Calculated properties

[SOGGA] CdSiAs2 in P-4m2, No. 115: density of states within about 0.4 eV of the Fermi level = 0.164 states/eV per atom
[SCAN+rVV10] SrIr2Si2 in P4/nmm, (100) surface, 4.1 Å film (remark: doubtful): density of states within about 0.2 eV of the Fermi level = 0.346 states/eV per atom
[PBEsol] HfZrCSb (11-20) surface in P-3m1, No. 164, thickness t = 8.5 Å: density of states within about 0.2 eV of the Fermi level = 0.464 states/eV per atom
[r²SCAN] Ni8Te (001) surface in I4/mmm, No. 139, thickness t = 3.6 Å: calculated band gap = 0.00 eV
[PBEsol+D3(BJ)] Pb3O4 in Pbam, No. 55, Se dopant on an O site (Se_O) (4-fold site), 1/16 substitution (remark: doubtful: it includes the strain energy of another functional's geometry): substitution energy = 2.78 eV
[r²SCAN] monteponite (CdO), Br dopant on an O site (Br_O), 1/16 substitution: substitution energy = 3.03 eV
[PET-MAD-S 1.6 (machine-learned potential)] Au4Pd3 in Immm, No. 71: volume = 16.5 Å³/atom
[PET-OMAD-S (machine-learned potential)] Sr2YS3 in P-3m1, No. 164, neutral S monovacancy (V_S) (next to 6 Sr), 24-atom host supercell, chemical potentials taken from the elemental phases: defect formation energy = 4.73 eV
[PBEsol] KAlTe2 in C2/c, No. 15: shear modulus (Hill average) = 6.68 GPa, Young's modulus (Hill average) = 17.33 GPa, Poisson's ratio (Hill average) = 0.296, longitudinal speed of sound in a polycrystal = 2.480 km/s, transverse speed of sound in a polycrystal = 1.334 km/s, elastic Debye temperature = 134.9 K
[SevenNet-l3i5 (machine-learned potential)] L12 CrPt3 in Pm-3m, No. 221, Zn dopant on a Pt site (Zn_Pt), 1/24 substitution: substitution energy = 0.15 eV
[vdW-DF-cx] V3MnGa2C2 in P3m1, No. 156, neutral H interstitial (H_i), supercell of 32 atoms: density of states within about 0.4 eV of the Fermi level = 0.583 states/eV per atom, spin polarisation near the Fermi level = 2.42 %, largest spin moment on one atom = 2.183 μB
[GLLB-SC] PH4Br in P4/nmm, No. 129: mean electron mass = 0.50 m_e
[r²SCAN] ZrS2Br2, two-dimensional structure: electron affinity = 4.56 eV
[r²SCAN] Hf4NbCN4 in Cm, neutral O interstitial, 30-atom cell: density of states within about 0.4 eV of the Fermi level = 0.250 states/eV per atom
[PBEsol] CsK2CdF5 in Immm, No. 71: volume = 19.3 Å³/atom
[r²SCAN] BaCu2InSe4 in I-42m, No. 121: density of states within about 0.4 eV of the Fermi level = 0.319 states/eV per atom
[HSE03+SOC] Ta4SbS7 in P-6m2, No. 187, middle pair (remark: doubtful: it includes the strain energy of another functional's geometry): interaction energy of the pair (negative for attraction) = 0.069 eV
[GAM] W4SnS10 in Cm, No. 8, two-dimensional structure, 2 monolayers (remark: doubtful): ionization energy = 5.40 eV
[HSE06] LuScCu2O2Se2 in P4mm, Sr substituting for Lu, 1 in 4: calculated widest gap near the Fermi level = 2.067 eV, calculated gap between filled and empty levels = 0.000 eV
[HSE06] Ta4FeP in P4/mcc, No. 124: density of states within about 0.4 eV of the Fermi level = 0.542 states/eV per atom
[optB88-vdW] AuCuSn2 in P3m1, No. 156, In dopant on a Sn site (In_Sn) (site 4 of 8), 1/24 substitution (remark: doubtful: it includes the strain energy of another functional's geometry): substitution energy = -0.28 eV
[r2SCAN+D3(BJ)-ATM] LiBeN in P21/c, (001) surface, 7.1 Å film: ionization energy = 5.00 eV
[HSE06] Eu2MgZnAl6 in C222, No. 21: net moment = 1.41 μB/atom
[rVV10] AlOCl in Pca21, sheet, 1 layer (remark: doubtful): hole mass (harmonic mean over directions) = 1.504 m_e
[PBEsol] VFeMo6B8 in Cm, No. 8: density = 8.147 g/cm³, mean distance to the nearest neighbour = 2.035 Å, lattice constant a = 8.894 Å, lattice constant b = 6.047 Å, lattice constant c = 7.259 Å, β of the conventional cell = 126.6 °
[r2SCAN+SOC] ZrTiAu6 in C2/m, Na substituting for Zr, 1 in 4: density of states within about 0.4 eV of the Fermi level = 0.572 states/eV per atom
[PBEsol] HfTi3C2N2 in Pmmm, No. 47, neutral Ti monovacancy (V_Ti) (next to 2 C and 4 N), supercell of 32 atoms: density of states within about 0.4 eV of the Fermi level = 0.249 states/eV per atom
[HSE06] PbAl2TiO6 in C2/c, (001) surface, 5.5 Å film: ionization energy = 6.86 eV
[HSE06+D3(BJ)] Pd4Se3S5 in P3m1: energy of formation = -0.33 eV/atom
[r²SCAN] BaSrPt (11-20) surface in P3m1, No. 156, thickness t = 11.0 Å: mean distance to the nearest neighbour = 2.974 Å, distance between the film's outermost nuclei = 9.073 Å, shortest distance between two atoms = 2.915 Å
[r²SCAN] GaAl2As3 in P63mc, (10-10) surface, 6.9 Å film: calculated smallest direct gap = 1.725 eV
[r²SCAN] YSi3 in I4/mmm, No. 139, Ti dopant on an Y site (Ti_Y) (site 2 of 2), 25% Ti substitution: density of states within about 0.4 eV of the Fermi level = 0.431 states/eV per atom